Simulation summary

SevenNet-0 (machine-learned potential) run on SnSi3O8 (C2) finished: min. optical phonon freq. at Γ (imag. as negative) = 67.20 1/cm
GGA-PBE run on cubic perovskite ZrBaO3, constrained to the SrZrO3 lattice finished: min. optical phonon freq. at Γ (imag. as negative) = 117.4 1/cm
GGA-PBE run on tetragonal LiBGeO4 (I-4), +3% [110]/[001] shear strain finished: min. optical phonon freq. at Γ (imag. as negative) = 230.5 1/cm, average ε∞ = 3.033, mean long-wavelength refractive index = 1.741; vs experiment: unstrained LiBGeO4 (I-4): refractive index 1.6914 (at 589 nm, greatest principal value)
PET-OMat-S (machine-learned potential) run on orthorhombic GeSb2S2Te2 (Imm2) finished: min. optical phonon freq. at Γ (imag. as negative) = -115.2 1/cm
MACE-MPA-0 (machine-learned potential) run on monoclinic CdMg3O4 (C2/m) finished: min. optical phonon freq. at Γ (imag. as negative) = 137.6 1/cm
r²SCAN run on orthorhombic CsNC (Amm2), constrained to the CsNO lattice finished: min. optical phonon freq. at Γ (imag. as negative) = 122.2 1/cm
MACE-MPA-0 (machine-learned potential) run on GaAlBi2 (Pmc21) finished: min. optical phonon freq. at Γ (imag. as negative) = 37.98 1/cm
PET-OMAD-S (machine-learned potential) run on hexagonal Na3Sb (P63/mmc), +1.6% (0001) biaxial strain finished: min. optical phonon freq. at Γ (imag. as negative) = 43.55 1/cm
PET-OMat-S (machine-learned potential) run on orthorhombic Co3Mo3Ta2 (Amm2) finished: min. optical phonon freq. at Γ (imag. as negative) = -63.23 1/cm
SevenNet-0 (machine-learned potential) run on CaF2-type CoSi2 finished: min. optical phonon freq. at Γ (imag. as negative) = 214.7 1/cm
r²SCAN run on tetragonal PbTiCa2O6 (P4/mmm) finished: min. optical phonon freq. at Γ (imag. as negative) = -209.8 1/cm
GGA-PBE run on hexagonal MnB2 (P6/mmm) (remark: not the ground state) finished: min. optical phonon freq. at Γ (imag. as negative) = 378.8 1/cm